{"formula": "Eu₂BN₂I", "sg": "P2₁/m, No. 11", "xc": "r²SCAN", "bulk modulus K [GPa]": 38}
{"formula": "NiSc₂TiO₆", "sg": "R3, No. 146", "xc": "HSE", "calculated energy gap [eV]": 4.6}
{"formula": "Sc4NiRu3", "sg": "P4/mmm", "xc": "r²SCAN", "Sc 3d electron count per atom (filled states)": 1.8, "band center ε_3d − E_F of occupied Sc states [eV]": -1.88, "Ni 3d electron count per atom (filled states)": 8.9, "band center ε_3d − E_F of occupied Ni states [eV]": -1.91, "Ru 4d electron count per atom (filled states)": 7.6, "band center ε_4d − E_F of occupied Ru states [eV]": -1.76}
{"formula": "SrMg4Pd", "sg": "Pmma", "xc": "r²SCAN", "absorption cross section per unit volume of a small sphere in water from 400 to 700 nm [μm²/μm³]": 27, "absorption cross section per unit volume of a small sphere in water from 700 to 1350 nm [μm²/μm³]": 4.1}
{"formula": "SrIn₂Te₂Se₂", "sg": "Cccm, No. 66", "xc": "r²SCAN+rVV10", "occupied Te 5p band center relative to the valence band maximum [eV]": -1.70, "Se 4p electron count per atom (filled states)": 4.7, "occupied Se 4p band center relative to the valence band maximum [eV]": -1.84}
{"formula": "C₉H₈MnO₆", "sg": "P2₁, No. 4", "xc": "r²SCAN+rVV10", "EFG tensor eigenvalue V_zz for Mn [×10²¹ V/m²]": 2.04, "asymmetry parameter η of the Mn EFG tensor": 0.56, "unsigned quadrupole coupling constant (QCC) of Mn [MHz]": 16.3, "Mn NQR frequency ν_NQR (highest line) [MHz]": 4.62}
{"formula": "RaIr₄S₈", "sg": "C2/m, No. 12", "xc": "r²SCAN", "calculated energy gap [eV]": 1.0}
{"formula": "La₃Ni₂Zn₄", "sg": "C2/m, No. 12", "xc": "r²SCAN", "E_f [eV/atom]": -0.3}
{"formula": "MgNiFe4O8", "sg": "R3m", "xc": "r²SCAN+U shifted to the HSE06 gap", "RI (long-wavelength limit)": 2.12, "high-frequency dielectric constant": 4.50, "n(589 nm)": 2.21, "optical birefringence (λ → ∞)": 0.055, "birefringence Δn at 589 nm": 0.071, "Abbe no.": 16}
{"formula": "YAg4", "sg": "I4/m", "xc": "r²SCAN", "absorption cross section per unit volume of a small sphere in water from 400 to 700 nm [μm²/μm³]": 20, "absorption cross section per unit volume of a small sphere in water from 700 to 1350 nm [μm²/μm³]": 4.2}
{"formula": "Y₃Mg₃CuAuGa", "sg": "P-6, No. 174", "xc": "r²SCAN", "Ga 4s electron count per atom (filled states)": 1.3, "band center ε_4s − E_F of occupied Ga states [eV]": -6.19, "Ga 4p electron count per atom (filled states)": 3.0, "band center ε_4p − E_F of occupied Ga states [eV]": -1.61}
{"formula": "CrMn2Co", "sg": "P4/mmm", "xc": "r²SCAN", "ε_2^inter(0.5 eV)": 45, "ε_2^inter(0.75 eV)": 36, "ε_2^inter(1 eV)": 26, "ε_2^inter(1.25 eV)": 23, "ε_2^inter(1.5 eV)": 28, "ε_2^inter(2 eV)": 22}
{"formula": "Ba₄Sn₃MoO₁₂", "sg": "I4/mmm, No. 139", "xc": "r²SCAN+U", "Mo-projected spin moment magnitude from a calculation with spin-orbit coupling [μB]": 1.12}
{"formula": "Hf₂V₃Ge", "sg": "P6₃/mmc, No. 194", "xc": "r²SCAN", "Fermi-level density of states [per eV per atom]": 0.48}
{"formula": "NpPo", "sg": "R-3m, No. 166", "xc": "r²SCAN+rVV10", "ε_2^inter(0.5 eV)": 10, "ε_2^inter(0.75 eV)": 20, "ε_2^inter(1 eV)": 32, "ε_2^inter(1.25 eV)": 22, "ε_2^inter(1.5 eV)": 13, "ε_2^inter(2 eV)": 7.3}
{"formula": "Nb₈W", "sg": "I4/mmm, No. 139", "xc": "r²SCAN", "EFG tensor eigenvalue V_zz for W [×10²¹ V/m²]": -0.22, "asymmetry parameter η of the W EFG tensor": 0.00}